DFT results

## Al3TlK2F12 [R-3m]
r2SCAN meta-GGA results
E_f: -3.49 eV/atom

## Ga3LaCa2 [Cmmm]
r2SCAN meta-GGA results
occupation n_4p per Ga atom: 2.4
centroid of the occupied Ga 4p PDOS (EF = 0): -1.49 eV

## ScY3K4O8 [R-3m]
r2SCAN meta-GGA results
ab-plane hole mass: 1.7 m_e
mh* (∥ c): 6.9 m_e

## AmCuRaS3 [Cmcm]
r2SCAN meta-GGA results
centroid of the occupied S 3p PDOS (EF = 0): -3.08 eV

## PbCoSe2O8 [C2/m]
r2SCAN+U results
electric field gradient Vzz at Se: -1.40 ×10²¹ V/m²
Se quadrupolar asymmetry parameter ηQ: 0.66

## Co4Mn [I4/m]
r2SCAN meta-GGA results
remark: elastically unstable
second-order elastic constant C11: 237 GPa
second-order elastic constant C12: 147 GPa
second-order elastic constant C13: 149 GPa
second-order elastic constant C33: 222 GPa
second-order elastic constant C44: 90.8 GPa
second-order elastic constant C66: 83.8 GPa

## AlMnV6 [Amm2]
r2SCAN meta-GGA results
Drude plasma frequency: 3.08 eV
Fermi-surface rms average of vF: 2.24 ×10⁵ m/s
ρλ: 13.0 ×10⁻¹⁶ Ω m²
ħω_p,min: 2.66 eV
ωp,max: 3.58 eV
best-axis ρλ: 9.83 ×10⁻¹⁶ Ω m²

## Zn3In4 [P6/mmm]
r2SCAN meta-GGA results
theoretical energy gap: 0.00 eV

## Pd8As2Se [C2/m]
r2SCAN meta-GGA results
colour parameter L*: 76
colour parameter a*: 2
CIE 1976 b* coordinate: 1
CIE 1976 a,b chroma: 2

## PdRa2O3 [Immm]
r2SCAN + spin-orbit coupling results
electronic band gap at the r2SCAN+SOC level: 0.11 eV

## GaNb4SiC2 [P-6m2]
r2SCAN meta-GGA results
average Bader charge of Nb: 1.32 e
average Bader charge of Ga: -0.70 e
average Bader charge of Si: -0.90 e
average Bader charge of C: -1.85 e

## hexagonal potassium hexafluoromanganate
r2SCAN+U shifted to the HSE06 gap results
refractive index at 589 nm (E ⊥ c): 1.56
index of refraction along c at a wavelength of 589 nm: 1.55

## ScLu3O6 [R-3]
r2SCAN meta-GGA results
ab-plane effective electron mass: 0.53 m_e
electron effective mass along [001]: 0.46 m_e

## C24H28N4O14 [P1]
r2SCAN+rVV10 results
shortest H–O bond length: 0.97 angstrom
shortest H–N bond length: 1.02 angstrom
shortest C–H bond length: 1.08 angstrom
shortest C–O bond length: 1.22 angstrom
shortest C–N bond length: 1.32 angstrom
minimum C–C interatomic distance: 1.35 angstrom

## TiFeSbO6 [P-31c]
r2SCAN+U results
ab-plane effective electron mass: 3.0 m_e

## Sc2La2Ge2H [I4/mmm]
r2SCAN meta-GGA results
interband ε2 at 0.5 eV: 22
interband ε2 at 0.75 eV: 18
interband ε2 at 1 eV: 16
interband ε2 at 1.25 eV: 14
interband ε2 at 1.5 eV: 18
interband ε2 at 2 eV: 16

## SnGa2Ir2RhY3 [Amm2]
r2SCAN meta-GGA results
average Bader charge of Y: 1.70 e
average Bader charge of Rh: -1.31 e
average Bader charge of Ir: -1.88 e
average Bader charge of Ga: -0.01 e
average Bader charge of Sn: 0.00 e

## PtNi3Hf4 [Pmm2]
r2SCAN meta-GGA results
Re(ε) at 633 nm: -1.3
imaginary part of the dielectric function at 633 nm: 18

## Y2NiPt3Ga4 [P-4m2]
r2SCAN meta-GGA results
logarithmic derivative of the magnetic moment with respect to volume: 5.08
bulk modulus: 132 GPa

## Rh2Se3 [R-3c]
r2SCAN meta-GGA results
occupation n_4d per Rh atom: 8.0
centroid of the occupied Rh 4d PDOS (EF = 0): -2.96 eV
occupation n_4p per Se atom: 4.3
centroid of the occupied Se 4p PDOS (EF = 0): -3.99 eV

## K3BiP2S8 [P212121]
r2SCAN+rVV10 results
electron DOS mass mde: 1.6 m_e
NC (300 K): 4.9e+19 cm^-3
CB1–CB2 separation: 0.00 eV
effective mass of a hole (m*h): 1.4 m_e
DOS effective mass m*_DOS (holes): 2.8 m_e
VB effective density of states at 300 K: 1.2e+20 cm^-3

## Ga2IrY [Cmcm]
r2SCAN meta-GGA results
reflectance dip wavelength: 690 nm
reflectivity at the bottom of the spectral dip: 49 %

## gallium tantalate [Pnc2]
r2SCAN meta-GGA results
⟨V_Bader⟩(Ga): 7.1 Å³
⟨V_Bader⟩(Ta): 9.0 Å³
⟨V_Bader⟩(O): 11.9 Å³

## C16H17ClO4 [P-1]
r2SCAN+rVV10 results
electron DOS mass mde: 6.9 m_e
NC (300 K): 4.5e+20 cm^-3
CB1–CB2 separation: 0.01 eV
effective mass of a hole (m*h): 17 m_e
DOS effective mass m*_DOS (holes): 11 m_e
VB effective density of states at 300 K: 9e+20 cm^-3